When a neutral B interstitial in TiAg2Cu3Al4 (space group Cm) (30-atom cell) is calculated with PBEsol, the mean density of states in a window of roughly ±0.4 eV centred on EF is 0.472 states/eV per atom. When Ta substituting for Nb in TiNb2V2B6 (space group Cmmm) (1 in 8) is calculated with r2SCAN+SOC, the mean density of states in a window of roughly ±0.4 eV centred on EF is 0.245 states/eV per atom. We ran HSE12s on Mo4As3P (space group No. 6) (remark: doubtful: the average over energy may be far from the value at the Fermi level itself, and can even change the other way) and found that its mean density of states in a window of roughly ±0.4 eV centred on EF is 0.444 states/eV per atom. We ran r2SCAN on O_N (next to 3 Ta and 3 W) in TaW3N4 (space group No. 187) (1-in-16 replacement) (remark: doubtful: the cells may differ in a second way, such as a distortion that only some of them made, so their differences needn't come from the stated change) and found that its mean density of states in a window of roughly ±0.4 eV centred on EF is 0.372 states/eV per atom. We ran PBEsol on Ta_Nb in TiNbWAl9 (space group No. 8) (1-in-5 replacement) and found that its mean density of states in a window of roughly ±0.4 eV centred on EF is 0.277 states/eV per atom. We ran r2SCAN+D3(BJ) on As_Cu in NiAs-type SnCu (with 6.25% arsenic) and found that its mean density of states in a window of roughly ±0.4 eV centred on EF is 0.336 states/eV per atom. When Zr7TaC4 (space group No. 156) is calculated with HSE06, the mean density of states in a window of roughly ±0.4 eV centred on EF is 0.577 states/eV per atom and the formation energy referenced to the P-3m1 phases of Zr2C and Ta2C is 27.93 meV/atom. We ran r2SCAN on Cu_Au in Au3Ag7Zn (space group No. 143) (1-in-9 replacement) (remark: doubtful) and found that its mean density of states in a window of roughly ±0.4 eV centred on EF is 0.242 states/eV per atom. When rutile vanadium dioxide is calculated with HSE06 (remark: doubtful: the cells may be in different spin or electronic states, so their differences needn't come from the stated change), the mean density of states in a window of roughly ±0.4 eV centred on EF is 0.028 states/eV per atom. When Au_Ca^{×} in Ca2AuCuP2 (space group No. 187) (periodic cell with 24 atoms) is calculated with PBEsol (remark: doubtful: the average over energy may be far from the value at the Fermi level itself, and can even change the other way), the mean density of states in a window of roughly ±0.4 eV centred on EF is 0.134 states/eV per atom. When Se_i^{×} in CuMnSeTe (space group No. 8) (periodic cell with 32 atoms) is calculated with PBEsol, the mean density of states in a window of roughly ±0.4 eV centred on EF is 0.459 states/eV per atom, the DOS spin polarization near EF is 2.63 %, the total spin moment ms of the cell is 0.295 μB and the maximum local spin moment is 3.956 μB. We ran r2SCAN+rVV10+SOC on Y7Au2Te2 (space group Imm2) and found that its mean density of states in a window of roughly ±0.4 eV centred on EF is 0.834 states/eV per atom. When Y_U in U2Co2In (space group No. 127) (1-in-12 replacement) is calculated with LDA+SOC, the mean density of states in a window of roughly ±0.4 eV centred on EF is 1.756 states/eV per atom. We ran r2SCAN on V_S^{×} (next to 3 Li, 2 Mn and 1 Sc) in Li2ScMnS4 (space group No. 10) (periodic cell with 32 atoms) and found that its mean density of states in a window of roughly ±0.4 eV centred on EF is 0.120 states/eV per atom, its DOS spin polarization near EF is 99.97 %, its total spin moment ms of the cell is 18 μB and its maximum local spin moment is 4.402 μB. We ran HSE06 on Re_Mo in HfMoSb (space group No. 139) (with 25% rhenium) and found that its mean density of states in a window of roughly ±0.4 eV centred on EF is 0.360 states/eV per atom. When a neutral V vacancy in VCuAl (space group I4mm) (27-atom cell) is calculated with r2SCAN, the mean density of states in a window of roughly ±0.4 eV centred on EF is 0.466 states/eV per atom. When La_Ba^{×} in BaLaBi (space group No. 139) (periodic cell with 30 atoms) is calculated with r2SCAN+SOC, the mean density of states in a window of roughly ±0.4 eV centred on EF is 1.099 states/eV per atom. We ran HSE06 on V_Mg^{×} in BaSrMg4 (space group No. 216) (periodic cell with 24 atoms) and found that its mean density of states in a window of roughly ±0.4 eV centred on EF is 0.716 states/eV per atom. We ran HSE06 on Co_Ge^{×} in Ru3Co3Ge2Si4 (space group No. 38) (periodic cell with 36 atoms) and found that its mean density of states in a window of roughly ±0.4 eV centred on EF is 0.236 states/eV per atom, its DOS spin polarization near EF is 31.05 %, its total spin moment ms of the cell is 10.63 μB and its maximum local spin moment is 1.756 μB. We ran r2SCAN on Ta_W in B2 WMo (space group No. 221) (1-in-16 replacement) and found that its mean density of states in a window of roughly ±0.4 eV centred on EF is 0.485 states/eV per atom. We ran r2SCAN on Mn_Hf^{×} in Hf2Mn3Fe (space group No. 166) (periodic cell with 24 atoms) (remark: doubtful: the average over energy may be far from the value at the Fermi level itself, and can even change the other way) and found that its mean density of states in a window of roughly ±0.4 eV centred on EF is 0.883 states/eV per atom. When a neutral Ti-on-Cu antisite in TiRhPdCu (space group Pmmm) (32-atom cell) is calculated with HSE06, the mean density of states in a window of roughly ±0.4 eV centred on EF is 0.340 states/eV per atom. When Sr_La in LaTi2O6 (space group No. 121) (1-in-4 replacement) is calculated with r2SCAN, the mean density of states in a window of roughly ±0.4 eV centred on EF is 0.481 states/eV per atom. When Si substituting for Al (site 1 of 5) in NiAg4Al5 (space group Pm) (1 in 20) is calculated with r2SCAN, the mean density of states in a window of roughly ±0.4 eV centred on EF is 0.270 states/eV per atom.